Relaxed structures from a DFT study of C on O's site next to F on O's site in In2O3 (Ia-3)

They can include metastable forms, forms that only their symmetry keeps from distorting, and reference structures, such as a clean host or a free molecule. Many lattices were held, and may come from another functional. Learned potentials proposed many of the starting structures, and made any amorphous part.

A supercell with the defect (1 C, 1 F, 64 In and 94 O atoms, net moment 1 μB), relaxed in HSE06:
160
Lattice="0 -10.157 -10.157 0 -10.157 10.157 -10.157 0 10.157" pbc="T T T"
In -2.211 -10.168 -7.646
In -0.015 -7.602 -7.295
O -0.973 -11.557 -6.435
O -1.478 -8.778 -6.094
In -2.536 -12.352 -5.09
In -5.071 -10.155 -5.076
In -0.105 -10.06 -5.103
O -1.413 -13.893 -4.093
O -3.648 -8.813 -4.103
O -4.094 -11.577 -3.734
O -1.331 -11.118 -3.709
O -0.971 -6.496 -3.736
In -0.043 -12.781 -2.838
In -2.224 -15.27 -2.522
In -2.865 -10.161 -2.537
In -2.193 -5.069 -2.536
In 0 -17.773 -2.194
In -5.078 -12.691 -2.197
In -0.009 -7.589 -2.183
O -3.762 -14.27 -1.429
O -6.418 -11.12 -1.422
O -1.337 -9.181 -1.418
O -1.045 -13.892 -1.309
O -4.102 -8.739 -1.341
O -0.971 -3.645 -1.344
O -1.42 -16.606 -0.964
O -3.653 -11.502 -0.972
O -1.429 -6.41 -0.966
In -0.006 -15.245 0.02
In -2.546 -13.043 0.01
In -7.615 -12.343 -0.004
In -5.074 -10.155 0.001
In -2.533 -7.967 0.002
In -5.073 -5.086 0.002
In -0.004 -5.058 -0.003
In -2.538 -2.885 0.001
O -3.662 -16.581 0.97
O -1.417 -11.503 0.966
O -6.501 -8.818 0.976
O -3.654 -6.428 0.973
O -1.415 -1.344 0.962
O -0.979 -18.897 1.333
O -4.106 -13.815 1.34
O -6.049 -11.574 1.348
O -0.96 -8.74 1.344
O -4.106 -3.66 1.348
O -1.344 -14.265 1.444
O -8.812 -11.119 1.417
O -3.731 -9.188 1.424
O -6.419 -6.058 1.427
O -1.344 -4.102 1.426
In 0.001 -12.699 2.213
In -5.081 -7.628 2.197
In -2.885 -15.237 2.538
In -7.285 -10.162 2.546
In -2.189 -10.162 2.535
In -2.887 -5.08 2.538
In -5.06 -12.692 2.873
In -5.086 -2.542 2.88
O -6.391 -14.306 3.616
O -3.739 -0.975 3.647
O -4.108 -16.658 3.731
O -1.344 -16.196 3.662
O -9.186 -13.819 3.714
O -0.982 -11.576 3.744
O -3.741 -11.123 3.656
O -8.843 -9.179 3.655
O -6.064 -8.756 3.741
O -4.116 -6.506 3.735
O -1.35 -6.05 3.657
O -6.419 -4.108 3.661
O -3.656 -13.892 4.108
O -6.501 -11.535 4.115
O -1.425 -8.813 4.107
O -8.744 -6.42 4.103
O -3.651 -3.739 4.113
In -7.558 -13.148 5.006
In -2.551 -17.412 5.082
In -5.06 -15.249 5.08
In -0.001 -15.227 5.081
In -2.539 -12.348 5.08
In -5.09 -10.171 5.087
In -7.633 -7.96 5.069
In -2.548 -7.282 5.074
In -5.085 -5.079 5.076
In -0.007 -5.086 5.068
In -7.619 -2.876 5.08
F -8.71 -11.463 5.712
O -3.678 -8.818 6.045
O -6.508 -6.424 6.045
O -6.497 -16.572 6.053
O -1.426 -13.889 6.053
O -8.783 -14.239 6.43
O -6.032 -13.82 6.413
O -4.106 -11.582 6.42
O -9.21 -8.74 6.409
O -0.979 -6.499 6.42
O -6.048 -3.654 6.42
O -6.417 -19.341 6.5
O -3.734 -16.207 6.507
O -1.343 -11.122 6.499
O -6.457 -9.183 6.502
O -3.743 -6.058 6.494
O -8.815 -4.096 6.5
In -5.078 -17.78 7.28
In 0 -12.687 7.272
In -5.087 -7.618 7.272
In -7.27 -15.221 7.623
In -2.887 -10.159 7.619
In -7.275 -5.063 7.615
In -7.955 -10.037 7.713
In -5.071 -12.694 7.971
O -8.818 -16.185 8.724
O -3.729 -14.267 8.738
C -9.094 -11.613 8.681
O -6.347 -11.104 8.713
O -1.342 -9.193 8.728
O -8.82 -5.999 8.734
O -6.052 -16.665 8.815
O -4.111 -8.732 8.808
O -6.051 -6.49 8.806
O -9.182 -1.414 8.811
O -8.733 -18.963 9.185
O -6.472 -13.908 9.19
O -3.635 -11.498 9.192
O -8.755 -8.691 9.235
O -6.503 -3.726 9.188
In 0.001 -10.152 10.149
In -7.614 -17.429 10.155
In -7.648 -12.382 10.158
In -5.081 -10.167 10.164
In -10.112 -10.148 10.174
In -2.547 -7.971 10.15
In -7.609 -7.224 10.176
In -5.079 -5.074 10.152
O -6.502 -8.81 11.132
O -8.736 -3.721 11.122
O -8.736 -13.929 11.174
O -9.184 -16.675 11.49
O -6.073 -11.595 11.494
O -9.2 -6.478 11.509
O -3.744 -9.192 11.569
O -6.419 -6.04 11.575
O -8.838 -11.12 11.67
In -5.081 -7.622 12.348
In -10.155 -2.527 12.345
In -7.958 -15.241 12.706
In -7.273 -10.156 12.707
In -7.975 -5.083 12.677
In -10.155 -7.619 13.043
O -8.809 -9.167 13.833
O -9.186 -13.81 13.914
O -6.042 -8.733 13.897
O -6.49 -11.498 14.274
O -8.734 -6.414 14.266
In -10.156 -10.15 15.236
In -7.615 -7.955 15.24
O -8.734 -11.49 16.206
O -9.185 -8.729 16.583
In -7.96 -10.151 17.773
